Task: estimate the DFT-r2SCAN result for stannite-type Cu<sub>2</sub>HgSiTe<sub>4</sub>.
Answer: lattice parameter a 6.148 angstrom and c lattice constant 11.85 angstrom
When Cu2HgSiTe4 (I-42m) is measured, a = 6.095 Å (tetragonal).

Task: estimate the DFT-r2SCAN result for a substitutional tantalum impurity at the scandium site (TaSc) (next to 3 C) in C<sub>3</sub>OSc<sub>8</sub> (R-3m) (1-in-16 replacement).
Answer: substitutional energy 0.10 eV

Q: What does r2SCAN+D3(BJ)-ATM give for a substitutional tantalum impurity at the yttrium site (TaY) in Ge<sub>3</sub>InPd<sub>4</sub>Y<sub>2</sub> (C222) (1-in-6 replacement)?
A: The density of states N(E) averaged over approximately E<sub>F</sub> ± 0.4 eV is 0.502 states/eV per atom.

Q: What does DFT-PBEsol give for CoLa<sub>2</sub>O<sub>12</sub>Sr<sub>2</sub>Te<sub>2</sub> (R-3)?
A: The heat of formation is -2.22 eV atom⁻¹.

Task: estimate the DFT-HSE06 result for a substitutional selenium impurity at the bromine site (SeBr) in Br<sub>6</sub>CdCsSc (P312) (1-in-18 replacement).
Answer: theoretical largest gap near E<sub>F</sub> 1.875 eV, theoretical E<sub>LUMO</sub> − E<sub>HOMO</sub> 1.751 eV, total spin magnetic moment of the cell 1 μ_B and maximum spin magnetic moment on a single atom 0.661 μ_B

Task: estimate the DFT-r2SCAN result for a Hg<sub>3</sub>Te<sub>5</sub>Zn<sub>2</sub>(100) slab (C2) (20.0 Å thick film).
Answer: conduction band minimum below the vacuum level 4.50 eV

Task: estimate the DFT-r2SCAN result for wolframite-type GaTaO4 (P2/c).
Answer: mean atomic volume 10.7 A^3/atom

Task: estimate the rMS-RPBEl result for a substitutional sulfur impurity at the oxygen site (SO) in Li<sub>8</sub>NbO<sub>6</sub> (R-3) (doped with 16.7% sulfur) (remark: doubtful: a missing or small moment may come from starting with too little spin, or none).
Answer: density of states N(E) averaged over approximately E<sub>F</sub> ± 0.4 eV 0.281 states/eV per atom